- NaAgTe (space group No. 129): MS2 hole mass (harmonic mean over directions) 0.242 m_e
- ordered In0.5Ga0.5Se0.5Te0.5, 2D form, parallel bilayer, Se-on-Te stacking: PBE+D3(BJ) lattice constant a 4.043 Å, mean distance to the nearest neighbour 2.642 Å, height between the outermost atoms 14.30 Å, spacing of the two layers' centres 9.101 Å
- AsSbSe2Te, 2D form, 2L, parallel orientation, Se eclipsing Se: HSE06@PBE theoretical band gap 0.9 eV
- Ba2ZrPbO6 (space group No. 123), SL with (m, n) = (2, 2): DFT-PBEsol (remark: doubtful: it includes the strain energy of another functional's geometry) energy of formation -2.6 eV per atom